Calculated properties

## AlCdCuS3 in Cm, no. 8
HSE results
theoretical minimum direct band gap: 1.964 eV
reciprocal of the direction-averaged inverse hole effective mass: 0.870 m₀

## Ga2LaSc in P4/mmm, no. 123, +1% uniaxial strain along [001], other dimensions held
r²SCAN results
min. optical phonon freq. at Γ (imag. as negative): 81.36 cm^-1